compound & symmetry & case & method & remark & result \\
\hline
Heusler YCu2In & Fm-3m & (110) surface, 4.6 Å film & PBEsol & doubtful & density of states N(E) averaged over approximately E_F ± 0.2 eV 0.546 states/eV per atom \\
Rh3SiY2(10-10) & #194 & 14.2 Å thick & optB88-vdW & - & density of states N(E) averaged over approximately E_F ± 0.2 eV 0.614 states/eV per atom \\
Ga2In3Te5(100) & #12 & 10.9 Å thick & r2SCAN & doubtful & density of states N(E) averaged over approximately E_F ± 0.2 eV 0.212 states/eV per atom \\
In4IrRh2 & - & (10-11)-oriented film, ~8 Å thick, indexed on the ordered crystal's axes, outermost In replaced by Pb & LDA & - & density of states N(E) averaged over approximately E_F ± 0.2 eV 0.608 states/eV per atom \\
Ti2Sn2SSe7 & Cm & sheet, 1 layer & rVV10 & - & density of states N(E) averaged over approximately E_F ± 0.2 eV 0.204 states/eV per atom \\
Sr2PtZn & P21/m & (100) surface, 11.5 Å film & vdW-DF2 & doubtful & density of states N(E) averaged over approximately E_F ± 0.2 eV 0.486 states/eV per atom \\
TaSn & P213 & (001) surface, 5.4 Å film & PBEsol & - & density of states N(E) averaged over approximately E_F ± 0.2 eV 0.686 states/eV per atom \\
AlGa2Ni2 & #164 & - & PBEsol & - & density of states N(E) averaged over approximately E_F ± 0.2 eV 0.267 states/eV per atom \\
S3Se3TaW2 & #8 & two-dimensional crystal, 1L nanosheet & rVV10 & - & density of states N(E) averaged over approximately E_F ± 0.2 eV 0.379 states/eV per atom \\
Au4BaLa & #119 & - & r2SCAN+SOC & - & density of states N(E) averaged over approximately E_F ± 0.2 eV 0.545 states/eV per atom \\
PtCu2Al & F-43m & (110) surface, 6.3 Å film & r2SCAN & doubtful & density of states N(E) averaged over approximately E_F ± 0.2 eV 0.420 states/eV per atom \\
FePt6V2 & #189 & - & PBEsol & not the ground state & density of states N(E) averaged over approximately E_F ± 0.2 eV 0.775 states/eV per atom; spin polarisation in the vicinity of the Fermi level -2.42 %; Voigt–Reuss–Hill shear modulus 96.04 GPa; Hill-averaged Young's modulus 256.8 GPa; stiffness matrix element C11 417.5 GPa; stiffness matrix element C12 204.3 GPa \\
Co2Sb3 & #167 & - & PBEsol & - & density of states N(E) averaged over approximately E_F ± 0.2 eV 0.801 states/eV per atom \\
AgHfMgZr(110) & #99 & 11.1 Å thick & r2SCAN+SOC & - & density of states N(E) averaged over approximately E_F ± 0.2 eV 0.854 states/eV per atom \\
CoFe2 & #69 & - & r2SCAN & - & density of states N(E) averaged over approximately E_F ± 0.2 eV 0.428 states/eV per atom; ⟨v_F⟩ 5.330 10⁵ m/s; spin polarisation in the vicinity of the Fermi level -41.12 %; largest on-site spin moment 2.681 Bohr magnetons \\
GaNiRuV(100) & #119 & 3.8 Å thick & r2SCAN & - & density of states N(E) averaged over approximately E_F ± 0.2 eV 0.669 states/eV per atom \\
MoNb7(100) & #139 & 4.6 Å thick & r2SCAN & - & density of states N(E) averaged over approximately E_F ± 0.2 eV 1.263 states/eV per atom \\
Co2Hf3Si4 & C2/m & (110) surface, 14.2 Å film & HSE06 & - & density of states N(E) averaged over approximately E_F ± 0.2 eV 0.406 states/eV per atom \\
Nb3Au2 & I4/mmm & (110) surface, 7.2 Å film & r2SCAN & - & density of states N(E) averaged over approximately E_F ± 0.2 eV 0.760 states/eV per atom \\
AgHfTa(001) & #129 & 9.6 Å thick & r2SCAN+D3(BJ) & - & density of states N(E) averaged over approximately E_F ± 0.2 eV 1.214 states/eV per atom \\
AlBa2(010) & #12 & 9.1 Å thick & vdW-DF2 & - & density of states N(E) averaged over approximately E_F ± 0.2 eV 1.325 states/eV per atom \\
BaZn & #194 & - & AM05 & - & density of states N(E) averaged over approximately E_F ± 0.2 eV 0.596 states/eV per atom \\
AlMoRu(110) & #107 & 6.2 Å thick & PBEsol & - & density of states N(E) averaged over approximately E_F ± 0.2 eV 0.644 states/eV per atom \\
Ag4AlZn5 & #123 & - & LDA (VWN) & - & density of states N(E) averaged over approximately E_F ± 0.2 eV 0.280 states/eV per atom \\
Nb4N5 & I4/m & (110) surface, 19.3 Å film & r2SCAN & - & density of states N(E) averaged over approximately E_F ± 0.2 eV 0.195 states/eV per atom \\
MnSb2Sr(100) & #129 & 4.4 Å thick & SCAN+rVV10 & not the ground state & density of states N(E) averaged over approximately E_F ± 0.2 eV 0.378 states/eV per atom; spin polarisation in the vicinity of the Fermi level -9.60 %; largest on-site spin moment 3.842 Bohr magnetons \\
NiSi2Ti(101) & #129 & 9.8 Å thick & r2SCAN & - & density of states N(E) averaged over approximately E_F ± 0.2 eV 0.624 states/eV per atom \\
Ag2Mg6Pt & #164 & - & HSE06 & - & density of states N(E) averaged over approximately E_F ± 0.2 eV 0.246 states/eV per atom \\
IrYZn & #63 & - & HSE06 & - & density of states N(E) averaged over approximately E_F ± 0.2 eV 0.399 states/eV per atom \\
ReSSe3W & #31 & two-dimensional crystal, 1L nanosheet & rVV10 & doubtful: the cells may differ in a second way, such as a distortion that only some of them made, so their differences needn't come from the stated change & density of states N(E) averaged over approximately E_F ± 0.2 eV 0.453 states/eV per atom \\
C3CrMoW(11-20) & #156 & 5.7 Å thick & r2SCAN+rVV10 & - & density of states N(E) averaged over approximately E_F ± 0.2 eV 0.550 states/eV per atom \\
HfO4V & - & (001)-oriented film, film thickness ca. 10 Å, Miller indices {110} referred to the underlying tetragonal lattice & PBEsol & - & density of states N(E) averaged over approximately E_F ± 0.2 eV 0.323 states/eV per atom; spin polarisation in the vicinity of the Fermi level 100 %; largest on-site spin moment 1.063 Bohr magnetons \\